Relaxed structures from a DFT study of these cases:
- a Ga vacancy with added 2 H near the interface of Al2O3 on GaN(0001)
- a Ga vacancy near the interface of Al2O3 on GaN(0001)

They can include metastable forms and reference structures, such as a clean host or a free molecule. Learned potentials proposed many of the starting structures, and made any amorphous part.

A periodic cell (Al52Ga74H6N75O79, charge -1), relaxed in r2SCAN:
286
Lattice="11.4785 0 0 -0.4415 11.47 0 -0.3313 -0.3754 23.6772" pbc="T T T"
N 7.862 5.499 0.037
N 0.792 10.093 0.03
N 8.742 2.459 0.103
N 2.525 4.008 0.087
N 10.954 4.791 0.113
N 6.964 8.556 0.144
N 6.54 0.178 0.222
N 0.337 1.693 0.182
N 4.75 6.266 0.158
N 1.686 7.067 0.244
N 3.906 9.37 0.183
N 10.046 7.835 0.285
N 9.151 10.889 0.277
Ga 5.159 1.487 0.671
Ga 2.159 2.196 0.701
Ga 7.357 3.74 0.67
Ga 2.544 10.63 0.739
Ga 8.301 0.737 0.844
Ga 10.476 3.015 0.76
Ga 4.313 4.474 0.75
Ga 1.222 5.249 0.797
Ga 9.579 6.007 0.798
Ga 6.555 6.753 0.766
Ga 3.484 7.577 0.809
Ga 0.343 8.362 0.826
Ga 5.671 9.834 0.817
Ga 10.964 11.343 0.787
Ga 8.685 9.084 0.88
N 5.189 1.454 2.658
N 2.114 2.214 2.667
N 10.505 2.985 2.711
N 7.398 3.74 2.669
N 4.31 4.501 2.71
N 1.23 5.276 2.737
N 9.615 6.026 2.746
N 6.533 6.798 2.724
N 3.441 7.573 2.745
N 2.543 10.635 2.7
N 10.955 11.388 2.728
N 8.289 0.705 2.769
N 0.357 8.343 2.759
N 8.726 9.101 2.8
N 5.653 9.868 2.752
Ga 3.435 0.95 3.339
Ga 5.643 3.228 3.333
Ga 6.511 0.198 3.365
Ga 0.356 1.712 3.354
Ga 8.731 2.497 3.367
Ga 2.551 3.989 3.359
Ga 10.945 4.761 3.384
Ga 7.843 5.511 3.356
Ga 4.766 6.285 3.356
Ga 1.677 7.057 3.389
Ga 10.062 7.815 3.385
Ga 6.958 8.581 3.4
Ga 3.873 9.37 3.362
Ga 0.798 10.127 3.395
Ga 9.181 10.897 3.39
N 6.521 0.201 5.311
N 3.429 0.959 5.291
N 0.353 1.716 5.306
N 8.746 2.489 5.32
N 5.647 3.242 5.29
N 2.545 4.001 5.314
N 10.948 4.766 5.333
N 7.853 5.533 5.304
N 4.765 6.305 5.305
N 1.67 7.06 5.334
N 10.066 7.826 5.331
N 6.968 8.604 5.338
N 3.874 9.374 5.307
N 0.789 10.127 5.332
N 9.186 10.901 5.33
Ga 4.318 4.517 5.93
Ga 6.536 6.812 5.949
Ga 3.441 7.588 5.945
Ga -0.085 -0.061 5.985
Ga 8.293 0.7 5.962
Ga 5.189 1.466 5.952
Ga 2.109 2.219 5.978
Ga 10.515 2.981 5.982
Ga 7.412 3.755 5.952
Ga 1.23 5.278 5.986
Ga 9.616 6.04 5.961
Ga 0.351 8.345 5.982
Ga 8.748 9.113 5.964
Ga 5.637 9.888 5.958
Ga 2.553 10.65 5.966
N -0.079 -0.059 7.92
N 8.297 0.696 7.909
N 5.181 1.477 7.893
N 2.103 2.227 7.933
N 10.526 2.982 7.938
N 7.42 3.764 7.896
N 4.316 4.535 7.872
N 9.614 6.045 7.906
N 6.551 6.835 7.889
N 3.441 7.599 7.888
N 0.354 8.344 7.927
N 8.766 9.118 7.907
N 5.639 9.905 7.9
N 2.556 10.66 7.893
N 1.224 5.286 7.952
Ga 8.745 2.478 8.541
Ga 5.641 3.258 8.508
Ga 4.778 6.325 8.491
Ga 1.685 7.091 8.545
Ga 6.983 8.641 8.512
Ga 3.864 9.394 8.541
Ga 6.517 0.228 8.556
Ga 3.426 0.953 8.596
Ga 0.356 1.69 8.64
Ga 2.572 4.004 8.557
Ga 10.913 4.778 8.584
Ga 7.853 5.55 8.559
Ga 10.074 7.822 8.551
Ga 0.806 10.133 8.628
Ga 9.206 10.906 8.573
N 5.642 3.288 10.429
N 4.805 6.345 10.41
N 6.981 8.691 10.441
N 6.499 0.279 10.503
N 3.421 0.975 10.544
N 8.746 2.487 10.475
N 2.597 4.022 10.519
N 7.828 5.554 10.515
N 1.782 7.024 10.517
N 9.958 7.757 10.494
N 3.863 9.411 10.48
N 0.835 10.121 10.496
N 9.223 10.917 10.517
N 0.349 1.685 10.624
N 10.883 4.782 10.558
H 1.169 7.766 10.87
H 10.833 8.115 10.885
Ga 1.216 5.255 11.045
Ga 10.485 2.955 11.144
Ga 7.398 3.747 11.057
Ga 4.384 4.585 11.074
Ga 6.534 6.89 11.077
Ga 3.541 7.627 11.1
Ga 8.741 9.163 11.104
Ga 5.633 9.953 11.052
Ga 8.297 0.701 11.166
Ga 5.154 1.554 11.172
Ga 2.126 2.243 11.217
Ga 2.493 10.634 11.195
Ga 9.54 6.023 11.303
Ga -0.455 11.246 11.258
H 8.321 0.661 12.7
O 6.635 7.393 12.841
O 4.825 1.975 12.942
O 7.326 3.402 12.886
O 4.775 4.797 12.915
O 1.083 5.072 12.866
O 3.905 7.498 12.898
O 9.101 8.982 12.913
O 5.378 9.973 12.875
O 1.836 2.512 13.069
O 10.383 3.03 13.079
O 9.029 6.106 13.137
O -0.213 10.791 13.09
O 2.593 10.905 13.094
O 0.184 7.87 13.504
Al 5.614 3.338 13.746
Al 8.199 7.686 13.688
Al 0.482 3.628 13.815
Al 5.331 8.354 13.81
Al 8.728 2.895 13.884
Al 4.014 6.059 13.943
Al 4.196 10.845 13.908
Al 0.815 6.396 14.018
Al 10.664 9.268 13.971
Al 1.604 -0.215 14.3
Al 2.82 2.486 14.565
O 8.642 1.32 14.749
O -0.328 5.195 14.849
O 2.433 6.168 14.807
Al 9.294 5.705 14.93
O 6.966 8.614 14.872
O 5.5 0.448 15.001
O 4.117 3.661 15.011
O 4.251 9.391 14.96
O 0.377 0.901 15.107
O 5.098 6.849 15.058
O 6.624 2.956 15.239
O 8.956 3.981 15.214
O 9.473 7.545 15.153
O 9.483 10.219 15.206
O 2.995 0.846 15.26
O 0.797 9.835 15.316
Al 10.14 0.488 15.35
O 1.342 3.217 15.41
Al 7.002 1.148 15.573
O 7.484 5.883 15.724
Al 7.993 9.615 15.94
Al 6.501 7.306 16.138
Al 7.443 4.175 16.329
Al 4.468 0.839 16.484
Al 2.395 6.462 16.547
O 7.263 11.075 16.535
Al 0.606 1.957 16.628
Al -0.189 4.99 16.632
Al 4.04 9.132 16.644
Al 4.35 3.972 16.746
O 10.322 1.344 16.877
O 2.543 8.2 16.866
Al 0.99 9.19 16.9
O 9.718 5.785 17.005
O 0.749 6.362 16.989
Al 9.589 7.574 17.022
O 7.951 8.284 17.134
O 6.13 1.403 17.196
O 3.818 2.378 17.292
O 5.919 4.487 17.417
O 5.298 8.034 17.351
O 10.789 8.846 17.422
O 3.942 10.737 17.441
O -0.102 3.486 17.535
O 3.255 5.22 17.458
O 8.492 3.772 17.806
Al 9.58 2.426 18.028
Al 7.148 0.342 18.057
O 1.499 1.388 18.118
O 1.565 9.87 18.508
Al 9.055 5.323 18.709
O 8.481 1.164 18.765
Al 3.291 2.319 18.969
O 9.695 7.213 19.025
Al 5.059 7.666 19.065
Al 10.265 9.267 19.101
Al 1.516 -0.015 19.221
Al 5.885 4.626 19.23
O 5.894 10.768 19.226
O 2.113 3.668 19.347
Al 4.074 10.646 19.337
O -0.638 10.991 19.306
Al 0.293 3.435 19.406
Al 2.921 5.309 19.382
O 3.74 8.804 19.436
O 8.679 10.099 19.355
O 10.554 2.158 19.535
O 10.696 4.93 19.493
O 4.645 6.006 19.465
O 1.679 6.636 19.493
O 3.39 0.607 19.604
Al 9.847 0.467 19.675
O 4.79 3.265 19.695
O 7.533 5.197 19.721
Al 1.937 8.44 19.656
Al -0.192 6.651 19.81
Al 7.104 9.665 19.846
O 6.49 8.073 19.937
O 0.112 8.494 20.081
O 1.567 -0.268 21.145
O 0.533 3.596 21.328
O 3.037 5.12 21.312
O 3.974 10.624 21.32
O 9.309 0.613 21.412
O 6.723 2.077 21.35
O 5.806 4.763 21.536
O 2.033 8.66 21.477
O 3.395 2.28 21.566
Al 5.231 2.932 21.564
O 8.958 3.849 21.584
O 10.793 6.318 21.563
O 7.229 9.751 21.621
Al 3.161 0.455 21.674
Al 7.602 5.127 21.654
O 8.021 6.917 21.728
O 4.825 7.643 21.75
O 10.021 9.259 21.742
Al 0.465 9.594 21.758
Al 8.345 2.123 21.889
Al 2.229 3.633 21.88
Al 10.606 4.517 21.9
Al 6.627 8.063 21.882
Al 4.474 5.894 21.967
Al 3.662 9.007 22.004
Al 9.631 7.522 22.135
Al 8.751 10.466 22.137
H -0.012 1.299 22.838
H 6.242 -0.223 22.878
H 1.348 6.717 22.901
N 5.259 2.868 23.65
N 3.092 0.512 23.651

A periodic cell (Al52Ga74H6N75O79, charge -1), relaxed in r2SCAN:
286
Lattice="11.4785 0 0 -0.4415 11.47 0 -0.3313 -0.3754 23.6772" pbc="T T T"
N 7.863 5.5 0.036
N 0.795 10.091 0.029
N 8.741 2.461 0.105
N 2.526 4.008 0.076
N 10.954 4.789 0.123
N 6.965 8.557 0.147
N 6.54 0.177 0.226
N 0.337 1.692 0.184
N 4.75 6.267 0.165
N 1.686 7.065 0.245
N 3.908 9.367 0.187
N 10.046 7.835 0.284
N 9.156 10.893 0.277
Ga 5.16 1.488 0.675
Ga 2.159 2.198 0.702
Ga 7.355 3.741 0.677
Ga 2.546 10.63 0.744
Ga 8.3 0.736 0.848
Ga 10.475 3.012 0.771
Ga 4.312 4.471 0.753
Ga 1.226 5.246 0.802
Ga 9.577 6.008 0.805
Ga 6.556 6.753 0.774
Ga 3.483 7.575 0.818
Ga 0.344 8.36 0.83
Ga 5.671 9.833 0.827
Ga 10.968 11.341 0.795
Ga 8.686 9.086 0.883
N 5.183 1.45 2.659
N 2.11 2.21 2.666
N 10.498 2.979 2.716
N 7.392 3.735 2.671
N 4.304 4.496 2.71
N 1.226 5.269 2.738
N 9.609 6.022 2.75
N 6.527 6.793 2.728
N 3.435 7.567 2.749
N 2.539 10.628 2.702
N 10.951 11.382 2.731
N 8.283 0.7 2.77
N 0.352 8.336 2.759
N 8.72 9.096 2.801
N 5.647 9.862 2.757
Ga 3.429 0.944 3.344
Ga 5.636 3.223 3.339
Ga 6.504 0.192 3.371
Ga 0.351 1.705 3.359
Ga 8.722 2.491 3.375
Ga 2.545 3.983 3.368
Ga 10.94 4.756 3.389
Ga 7.836 5.505 3.365
Ga 4.758 6.279 3.365
Ga 1.67 7.05 3.396
Ga 10.057 7.81 3.394
Ga 6.952 8.575 3.408
Ga 3.867 9.361 3.373
Ga 0.793 10.117 3.4
Ga 9.174 10.892 3.395
N 6.509 0.189 5.315
N 3.418 0.947 5.294
N 0.341 1.704 5.308
N 8.731 2.478 5.326
N 5.635 3.232 5.294
N 2.533 3.992 5.319
N 10.937 4.756 5.334
N 7.838 5.522 5.311
N 4.75 6.296 5.312
N 1.658 7.048 5.331
N 10.056 7.815 5.336
N 6.955 8.594 5.343
N 3.863 9.359 5.313
N 0.777 10.112 5.332
N 9.171 10.89 5.332
Ga 4.306 4.507 5.94
Ga 11.381 -0.077 5.985
Ga 8.279 0.688 5.971
Ga 5.178 1.455 5.956
Ga 2.097 2.208 5.982
Ga 10.503 2.972 5.984
Ga 7.396 3.744 5.962
Ga 1.218 5.273 6.004
Ga 9.604 6.027 5.965
Ga 6.52 6.802 5.96
Ga 3.418 7.574 5.967
Ga 0.345 8.328 5.999
Ga 8.735 9.102 5.969
Ga 5.623 9.877 5.969
Ga 2.541 10.635 5.971
N -0.1 -0.081 7.915
N 8.275 0.68 7.92
N 5.167 1.462 7.897
N 2.087 2.204 7.934
N 10.504 2.965 7.937
N 7.398 3.748 7.909
N 4.302 4.52 7.88
N 9.594 6.023 7.907
N 6.529 6.823 7.899
N 3.409 7.582 7.899
N 0.339 8.323 7.932
N 8.746 9.104 7.909
N 5.623 9.894 7.912
N 2.538 10.636 7.895
N 1.204 5.272 7.956
Ga 8.728 2.462 8.545
Ga 5.617 3.24 8.521
Ga 4.746 6.318 8.504
Ga 10.06 7.803 8.537
Ga 6.966 8.629 8.523
Ga 3.845 9.366 8.547
Ga 6.495 0.215 8.575
Ga 3.413 0.926 8.587
Ga 0.332 1.667 8.624
Ga 2.551 3.992 8.556
Ga 10.904 4.761 8.587
Ga 7.833 5.538 8.562
Ga 0.783 10.106 8.632
Ga 9.188 10.89 8.576
Ga 1.654 7.078 8.669
N 4.789 6.333 10.42
N 6.469 0.271 10.532
N 3.417 0.929 10.535
N 8.726 2.467 10.482
N 5.622 3.261 10.454
N 2.593 3.957 10.511
N 7.813 5.541 10.526
N 9.968 7.742 10.481
N 6.981 8.682 10.456
N 3.852 9.373 10.481
N 0.81 10.144 10.495
N 9.2 10.904 10.523
N 0.313 1.66 10.604
N 10.873 4.755 10.566
N 1.719 6.992 10.576
H 10.914 8.023 10.766
Ga 1.234 5.251 11.02
Ga 2.102 2.188 11.145
Ga 10.47 2.94 11.13
Ga 7.382 3.73 11.05
Ga 4.357 4.577 11.061
Ga 6.503 6.881 11.069
Ga 3.429 7.584 11.089
Ga 8.76 9.141 11.095
Ga 5.606 9.93 11.062
Ga 8.274 0.682 11.179
Ga 5.108 1.542 11.196
Ga 2.485 10.587 11.172
Ga 9.54 6.009 11.27
Ga -0.483 11.232 11.261
H 0.71 8.046 12.537
H 8.313 0.64 12.715
O 6.6 7.385 12.841
O 7.313 3.357 12.881
O 4.801 4.805 12.906
O 1.117 4.936 12.865
O 3.89 7.51 12.901
O 9.1 8.954 12.922
O 5.343 9.995 12.889
O 4.672 2.025 13.003
O 1.839 2.339 13.001
O 10.402 2.966 13.087
O 9.049 6.129 13.139
O -0.247 10.693 13.102
O 2.563 10.823 13.082
O 0.254 7.773 13.356
Al 8.157 7.672 13.66
Al 0.565 3.448 13.758
Al 5.622 3.358 13.755
Al 5.305 8.379 13.798
Al 8.739 2.893 13.881
Al 4.053 6.069 13.919
Al 4.153 10.866 13.948
Al 0.877 6.235 14.009
Al 10.561 9.241 14.079
Al 1.141 11.149 14.274
Al 3 2.355 14.371
O 8.663 1.331 14.767
O 2.468 6.154 14.793
O -0.305 5.215 14.876
Al 9.348 5.729 14.912
O 6.979 8.62 14.859
O 5.553 0.464 14.988
O 4.152 3.636 14.995
O 4.261 9.406 14.986
O 0.431 0.797 15.149
O 5.1 6.855 15.073
O 9.64 7.626 15.114
O 3.088 0.732 15.198
O 6.655 2.975 15.235
O 8.967 4.014 15.182
O 9.447 10.255 15.233
O 1.45 3.11 15.31
O 0.724 9.663 15.252
Al 10.166 0.513 15.364
Al 7.03 1.171 15.584
O 7.538 5.939 15.673
Al 7.964 9.641 15.946
Al 6.51 7.32 16.127
Al 7.467 4.216 16.294
Al 4.506 0.839 16.484
Al 2.439 6.488 16.53
Al 0.688 1.987 16.595
O 7.252 11.088 16.562
Al 4.345 3.963 16.723
Al -0.16 5.076 16.66
Al 4.08 9.156 16.671
O 10.367 1.452 16.834
O 0.761 6.502 16.91
O 2.597 8.215 16.859
Al 0.987 9.109 16.89
O 9.73 5.834 16.988
Al 9.621 7.618 17.016
O 7.974 8.282 17.098
O 6.151 1.436 17.201
O 3.83 2.366 17.279
O 5.926 4.518 17.377
O 3.239 5.211 17.441
O 5.338 8.053 17.359
O 10.779 8.897 17.443
O 0.042 3.558 17.497
O 3.987 10.755 17.462
O 8.519 3.815 17.777
Al 9.576 2.451 18.013
Al 7.149 0.368 18.074
O 1.533 1.391 18.109
O 1.568 9.858 18.48
O 8.506 1.184 18.745
Al 9.063 5.362 18.702
Al 3.3 2.315 18.958
O 9.701 7.237 19.027
Al 5.079 7.677 19.071
Al 10.271 9.293 19.124
Al 1.537 -0.02 19.203
Al 5.895 4.635 19.2
O 5.912 10.801 19.257
O -0.625 11.017 19.308
Al 0.32 3.47 19.377
O 2.142 3.671 19.362
O 10.72 4.964 19.436
Al 2.937 5.316 19.381
O 4.656 6.013 19.435
O 3.755 8.816 19.428
O 8.685 10.125 19.358
Al 4.097 10.657 19.36
O 10.574 2.198 19.495
O 1.684 6.642 19.468
O 3.403 0.605 19.606
Al 9.869 0.501 19.674
O 4.808 3.272 19.675
O 7.538 5.208 19.707
Al 1.952 8.448 19.652
Al -0.187 6.669 19.819
O 6.506 8.096 19.941
Al 7.117 9.689 19.865
O 0.126 8.506 20.085
O 1.584 -0.277 21.136
O 6.734 2.088 21.338
O 0.536 3.624 21.31
O 3.048 5.136 21.306
O 3.985 10.625 21.328
O 9.325 0.633 21.406
O 5.809 4.772 21.534
O 2.048 8.654 21.472
O 3.407 2.286 21.558
Al 5.239 2.94 21.557
O 8.966 3.858 21.577
O 10.787 6.315 21.557
O 7.242 9.762 21.635
Al 3.169 0.46 21.678
Al 7.604 5.132 21.655
O 8.023 6.921 21.725
O 4.833 7.644 21.743
O 10.026 9.264 21.732
Al 0.481 9.594 21.763
Al 8.348 2.135 21.897
Al 2.236 3.642 21.865
Al 10.611 4.518 21.923
Al 6.635 8.072 21.891
Al 4.481 5.897 21.983
Al 3.671 9.007 22.014
Al 9.631 7.526 22.137
Al 8.766 10.481 22.139
H -0.015 1.298 22.84
H 6.242 -0.228 22.882
H 1.353 6.714 22.902
N 3.093 0.513 23.649
N 5.261 2.868 23.646

A periodic cell (Al52Ga74H6N75O79, net moment 1 μB), relaxed in r2SCAN:
286
Lattice="11.4785 0 0 -0.4415 11.47 0 -0.3313 -0.3754 23.6772" pbc="T T T"
N 7.861 5.502 0.04
N 0.792 10.094 0.035
N 8.74 2.462 0.106
N 2.525 4.011 0.087
N 10.953 4.793 0.12
N 6.963 8.558 0.149
N 6.539 0.179 0.225
N 0.335 1.694 0.186
N 4.748 6.269 0.163
N 1.684 7.069 0.249
N 3.905 9.371 0.187
N 10.045 7.837 0.29
N 9.152 10.892 0.282
Ga 5.159 1.489 0.669
Ga 2.158 2.199 0.699
Ga 7.355 3.742 0.669
Ga 4.312 4.475 0.75
Ga 2.544 10.632 0.739
Ga 8.299 0.739 0.843
Ga 10.474 3.017 0.761
Ga 1.222 5.251 0.798
Ga 9.576 6.01 0.799
Ga 6.554 6.755 0.767
Ga 3.483 7.578 0.81
Ga 0.342 8.364 0.828
Ga 5.671 9.835 0.818
Ga 10.964 11.344 0.789
Ga 8.684 9.087 0.881
N 5.188 1.456 2.66
N 2.113 2.217 2.669
N 10.502 2.987 2.715
N 7.397 3.742 2.672
N 4.308 4.503 2.713
N 1.228 5.278 2.742
N 6.531 6.799 2.728
N 2.542 10.636 2.706
N 10.954 11.39 2.734
N 8.288 0.707 2.771
N 9.614 6.028 2.751
N 3.438 7.574 2.75
N 0.356 8.344 2.766
N 8.724 9.102 2.804
N 5.652 9.869 2.756
Ga 3.434 0.953 3.333
Ga 0.354 1.715 3.349
Ga 5.642 3.229 3.328
Ga 6.509 0.199 3.361
Ga 8.728 2.499 3.364
Ga 2.55 3.991 3.355
Ga 10.943 4.763 3.381
Ga 7.841 5.512 3.354
Ga 4.764 6.286 3.353
Ga 1.675 7.058 3.389
Ga 10.06 7.816 3.384
Ga 6.956 8.581 3.398
Ga 3.873 9.37 3.359
Ga 0.796 10.128 3.393
Ga 9.178 10.898 3.385
N 6.519 0.2 5.312
N 3.428 0.962 5.292
N 0.35 1.719 5.307
N 8.744 2.488 5.322
N 5.646 3.244 5.291
N 2.542 4.003 5.316
N 10.946 4.768 5.337
N 7.852 5.534 5.308
N 4.762 6.307 5.309
N 1.668 7.061 5.342
N 10.065 7.826 5.338
N 6.967 8.604 5.342
N 3.873 9.372 5.31
N 0.787 10.128 5.342
N 9.181 10.9 5.333
Ga 5.19 1.468 5.943
Ga 7.409 3.756 5.947
Ga 4.317 4.517 5.924
Ga 6.534 6.811 5.946
Ga 3.44 7.586 5.944
Ga 2.559 10.653 5.947
Ga 11.385 -0.054 5.966
Ga 8.289 0.701 5.956
Ga 2.106 2.222 5.969
Ga 10.511 2.984 5.976
Ga 1.227 5.277 5.984
Ga 9.612 6.04 5.959
Ga 0.347 8.341 5.972
Ga 8.744 9.113 5.962
Ga 5.638 9.888 5.952
N -0.086 -0.053 7.917
N 8.296 0.692 7.911
N 5.181 1.476 7.89
N 2.099 2.226 7.933
N 10.521 2.983 7.939
N 7.419 3.762 7.896
N 4.314 4.534 7.87
N 9.612 6.046 7.91
N 6.548 6.833 7.89
N 3.435 7.598 7.895
N 0.351 8.344 7.945
N 8.765 9.117 7.913
N 5.635 9.903 7.901
N 2.558 10.661 7.891
N 1.22 5.288 7.958
Ga 6.514 0.225 8.549
Ga 8.74 2.477 8.537
Ga 5.64 3.259 8.5
Ga 2.573 4.004 8.55
Ga 4.778 6.321 8.488
Ga 6.978 8.637 8.509
Ga 3.867 9.388 8.534
Ga 0.8 10.136 8.517
Ga 3.43 0.962 8.577
Ga 0.35 1.701 8.627
Ga 10.909 4.777 8.583
Ga 7.849 5.547 8.557
Ga 1.686 7.083 8.55
Ga 10.062 7.816 8.556
Ga 9.196 10.903 8.57
N 5.638 3.282 10.423
N 4.802 6.338 10.409
N 6.977 8.685 10.44
N 0.88 10.352 10.432
N 6.491 0.27 10.499
N 3.414 0.974 10.534
N 8.742 2.478 10.474
N 2.601 4.009 10.513
N 7.822 5.546 10.516
N 1.78 7.013 10.531
N 9.953 7.751 10.502
N 3.858 9.4 10.481
N 9.218 10.908 10.521
N 0.347 1.682 10.626
N 10.88 4.778 10.559
Ga 1.218 5.229 11.047
H 1.137 7.674 10.968
H 10.817 8.048 10.954
Ga 7.393 3.74 11.056
Ga 4.385 4.579 11.077
Ga 6.53 6.881 11.08
Ga 3.547 7.612 11.109
Ga 8.729 9.153 11.116
Ga 5.642 9.944 11.059
Ga 8.28 0.7 11.17
Ga 5.166 1.555 11.171
Ga 2.128 2.247 11.224
Ga 10.47 2.962 11.15
Ga 2.597 10.662 11.233
Ga -0.095 -0.145 11.318
Ga 9.527 6.009 11.314
H 8.323 0.63 12.702
O 6.628 7.394 12.838
O 4.815 1.963 12.934
O 7.321 3.385 12.878
O 4.776 4.791 12.916
O 1.095 5.049 12.865
O 3.904 7.502 12.902
O 9.096 8.971 12.915
O 5.365 9.979 12.876
O 1.834 2.484 13.066
O 10.382 3.018 13.078
O 9.025 6.103 13.143
O -0.198 10.741 13.065
O 2.597 10.879 13.098
O 0.192 7.842 13.42
Al 8.188 7.679 13.693
Al 5.609 3.326 13.751
Al 0.483 3.617 13.823
Al 5.331 8.358 13.82
Al 8.721 2.897 13.892
Al 4.022 6.059 13.943
Al 4.201 10.856 13.934
Al 0.824 6.384 14.007
Al 10.658 9.21 14.004
Al 1.156 11.22 14.313
Al 2.823 2.455 14.563
O 8.645 1.317 14.742
O -0.314 5.185 14.846
O 2.44 6.164 14.798
Al 9.31 5.71 14.938
O 6.969 8.615 14.869
O 5.513 0.462 15.007
O 4.121 3.632 15.005
O 4.261 9.398 14.972
O 0.38 0.863 15.111
O 5.102 6.851 15.059
O 9.52 7.567 15.138
O 3.008 0.803 15.243
O 6.638 2.96 15.232
O 8.962 3.987 15.21
O 9.476 10.22 15.199
O 0.768 9.77 15.286
Al 10.135 0.484 15.361
O 1.349 3.185 15.399
Al 7.014 1.155 15.585
O 7.499 5.898 15.705
Al 7.991 9.621 15.942
Al 6.506 7.309 16.144
Al 7.448 4.188 16.323
Al 4.481 0.838 16.498
Al 2.404 6.47 16.539
O 7.269 11.082 16.542
Al 0.607 1.956 16.632
Al -0.18 5.009 16.64
Al 4.346 3.967 16.742
Al 4.052 9.138 16.659
O 10.321 1.37 16.867
O 0.745 6.407 16.949
O 2.556 8.206 16.856
Al 0.987 9.164 16.898
O 9.721 5.795 16.989
Al 9.599 7.583 17.029
O 7.956 8.279 17.12
O 6.139 1.413 17.202
O 3.815 2.371 17.286
O 5.918 4.496 17.402
O 3.244 5.214 17.447
O 5.307 8.036 17.355
O 10.781 8.865 17.424
O 3.954 10.742 17.449
O -0.077 3.501 17.529
O 8.496 3.785 17.799
Al 9.578 2.437 18.032
Al 7.152 0.349 18.068
O 1.504 1.381 18.109
O 1.561 9.865 18.497
Al 9.055 5.334 18.707
O 8.487 1.173 18.767
Al 3.293 2.319 18.971
O 9.695 7.215 19.015
Al 5.062 7.669 19.071
Al 10.266 9.282 19.105
Al 1.521 -0.018 19.217
Al 5.886 4.63 19.222
O 5.899 10.776 19.236
O 2.117 3.668 19.348
Al 4.081 10.649 19.35
O -0.635 11.001 19.308
Al 0.297 3.448 19.406
Al 2.921 5.311 19.383
O 3.74 8.808 19.433
O 8.679 10.107 19.356
O 10.56 2.169 19.529
O 10.699 4.942 19.478
O 4.644 6.007 19.453
O 1.675 6.638 19.479
O 3.39 0.607 19.604
Al 9.853 0.478 19.681
O 4.793 3.267 19.686
O 7.531 5.202 19.717
Al 1.937 8.442 19.656
Al -0.195 6.657 19.814
O 6.493 8.08 19.941
Al 7.107 9.672 19.856
O 0.11 8.498 20.081
O 1.57 -0.271 21.144
O 6.724 2.08 21.35
O 0.532 3.608 21.326
O 3.037 5.126 21.31
O 3.974 10.625 21.324
O 9.313 0.62 21.416
O 5.804 4.766 21.536
O 2.033 8.656 21.477
O 3.396 2.283 21.564
Al 5.231 2.935 21.56
O 8.958 3.854 21.585
O 10.788 6.319 21.563
O 7.232 9.755 21.629
Al 3.161 0.458 21.675
Al 7.601 5.13 21.652
O 8.02 6.919 21.731
O 4.824 7.644 21.75
O 10.022 9.262 21.746
Al 0.467 9.595 21.761
Al 8.344 2.128 21.891
Al 2.229 3.638 21.878
Al 10.604 4.52 21.909
Al 6.627 8.066 21.886
Al 4.474 5.895 21.972
Al 3.661 9.007 22.007
Al 9.629 7.525 22.139
Al 8.754 10.471 22.141
H -0.015 1.3 22.842
H 6.242 -0.223 22.881
H 1.347 6.72 22.906
N 3.091 0.515 23.653
N 5.258 2.87 23.652
